At the DFT-PBEsol level, a (11-20)-oriented film of SrGaAl (thickness ≈ 11 Å, Cd substituted for the outermost Al) shows a work function of 3.73 eV.
At the DFT-PBEsol level, a (111) slab of nickel (4.0 Å thick) shows a work function of 5.21 eV. In experiments on it, the work function is 5.22 eV (fcc, single crystal, (111) face, thermionic emission).
According to DFT (LDA), a (100) slab of Ti4O5 [No. 87] (6.6 Å thick) has a work function of 2.66 eV.
According to DFT-PBE, a (110) slab of Ti4CN3 [No. 123] (4.3 Å thick) has a work function of 2.87 eV.
At the DFT-PBE level, the (100) surface of MgZr2TiBi2 [Immm] (8.3 Å film) shows a work function of 3.84 eV.
According to DFT (LDA), a (11-20) slab of sodium thiochromite [No. 164] (5.3 Å thick) has a work function of 4.05 eV.
At the PBE+D2 level, a sheet of Sc2SeTe2 [R-3m] (3 layers) shows a work function of 5.09 eV.
At the DFT-PBEsol level, the (100) surface of HfVO4 [P21] (9.6 Å film) shows a work function of 5.04 eV.
According to DFT-PBE, a (11-20) slab of HfZr [No. 187] (12.9 Å thick) has a work function of 3.11 eV.
At the PBE+D3(BJ) level, a sheet of CdGeI6 [P312] (4 layers) (remark: doubtful) shows a work function of 5.98 eV.
According to DFT-PBEsol, a (110) slab of AuIn4 [No. 68] (11.1 Å thick) has a work function of 4.11 eV.
According to r²SCAN+rVV10, a (100) slab of lanthanum nickel borocarbide [No. 139] (3.8 Å thick) has a work function of 3.91 eV.
According to DFT-PBEsol, a (11-20) slab of TaVC [No. 156] (6.1 Å thick) has a work function of 3.67 eV.
At the WC level, a (110) slab of CsCl-type LiHg (11.5 Å thick) shows a work function of 3.79 eV.
According to DFT-PBE, a (100)-oriented film of CoFe (thickness ≈ 8 Å, Mn substituted for the outermost Fe) has a work function of 3.86 eV.
At the DFT-PBE level, a (100)-oriented film of AgCu2Sn (slab thickness of about 9 Å, indexed in the ordered cell, Sn atoms nearest the surface replaced with In) shows a work function of 4.52 eV.